Simulation summary

polar orthorhombic ZrO$_2$ (space group 29) with a cation-site Ge fraction of 6.25%, epitaxially strained to the (001) plane of the polar phase at +3% biaxial strain, in its own lowest-energy orientation, single Zr$_{30}$Ge$_2$O$_{64}$ SQS | DFT-LDA (remark: not checked against measurements) | energy difference ΔE w.r.t. the monoclinic (m) film: 72.0 meV per formula unit
antipolar orthorhombic Pbca HfO$_2$ with an aluminum cation fraction of 6.25% and a compensating oxygen-vacancy concentration of 1.56% of O sites, epitaxially strained to the (111) plane of the polar phase at +3% biaxial strain, in its own lowest-energy orientation, single Hf$_{30}$Al$_2$O$_{63}$ SQS | r2SCAN meta-GGA (remark: not checked against measurements) | energy difference ΔE w.r.t. the monoclinic (m) film: 60.6 meV per formula unit
antipolar orthorhombic Pbca ZrO$_2$ with a silicon cation fraction of 6.25%, epitaxially strained to the (001) plane of the polar phase at 0% biaxial strain, in its own lowest-energy orientation, single Zr$_{30}$Si$_2$O$_{64}$ SQS | r²SCAN+rVV10 (remark: not checked against measurements) | energy difference ΔE w.r.t. the monoclinic (m) film: 36.8 meV per formula unit
antipolar orthorhombic (Pbca) Hf0.5Zr0.5O2 with Si on 6.25% of the cation sites, clamped to the polar phase's (111) plane at +2% biaxial strain, in its own lowest orientation, one quasi-random Hf15Zr15Si2O64 cell | DFT-LDA (remark: not checked against measurements) | energy difference ΔE w.r.t. the monoclinic (m) film: 39.3 meV per formula unit
polar orthorhombic HfO$_2$ (space group 29) with a cation-site Si fraction of 6.25%, epitaxially strained to the (001) plane of the polar phase at +2% biaxial strain, in its own lowest-energy orientation, single Hf$_{30}$Si$_2$O$_{64}$ SQS | DFT (PBEsol) (remark: not checked against measurements) | energy difference ΔE w.r.t. the monoclinic (m) film: 66.1 meV per formula unit
antipolar orthorhombic Pbca ZrO$_2$ with an yttrium cation fraction of 6.25% and a compensating oxygen-vacancy concentration of 1.56% of O sites, epitaxially strained to the (111) plane of the polar phase at +3% biaxial strain, in its own lowest-energy orientation, single Zr$_{30}$Y$_2$O$_{63}$ SQS | r2SCAN meta-GGA (remark: not checked against measurements) | energy difference ΔE w.r.t. the monoclinic (m) film: 44.6 meV per formula unit
Pca2₁ Hf$_{0.5}$Zr$_{0.5}$O$_2$ with 6.25% Ga on cation sites, compensated by vacancies on 1.56% of O sites, epitaxially strained to the (001) plane of the polar phase at +3% biaxial strain, in its own lowest-energy orientation, single Hf$_{15}$Zr$_{15}$Ga$_2$O$_{63}$ SQS | r²SCAN+rVV10 (remark: not checked against measurements) | energy difference ΔE w.r.t. the monoclinic (m) film: 70.0 meV per formula unit
antipolar orthorhombic Pbca ZrO$_2$ with an aluminum cation fraction of 6.25% and a compensating oxygen-vacancy concentration of 1.56% of O sites, epitaxially strained to the (001) plane of the polar phase at +3% biaxial strain, in its own lowest-energy orientation, single Zr$_{30}$Al$_2$O$_{63}$ SQS | DFT (PBEsol) (remark: not checked against measurements) | energy difference ΔE w.r.t. the monoclinic (m) film: 105.7 meV per formula unit
antipolar orthorhombic Pbca Hf$_{0.5}$Zr$_{0.5}$O$_2$ with a germanium cation fraction of 6.25%, epitaxially strained to the (111) plane of the polar phase at +3% biaxial strain, in its own lowest-energy orientation, single Hf$_{15}$Zr$_{15}$Ge$_2$O$_{64}$ SQS | r2SCAN meta-GGA (remark: not checked against measurements) | energy difference ΔE w.r.t. the monoclinic (m) film: 84.7 meV per formula unit